{"formula": "molybdenum", "sg": "Im3̄m, no. 229", "case": "ordered substitutional alloy with Hf occupying 1/16 of the Mo sites, uncharged Mo₁₅Hf ordered cell, symmetry Pm-3m", "xc": "RPBE", "average cell edge a reduced to the host unit cell [Å]": 3.194}
{"formula": "Ru", "sg": "P63/mmc", "case": "ordered alloy with Si on 1 of 16 Ru sites, neutral Ru15Si cell of symmetry P-6m2", "xc": "r2SCAN", "average cell edge a reduced to the host unit cell [Å]": 2.701, "average c-axis length normalized to the host unit cell [Å]": 4.251}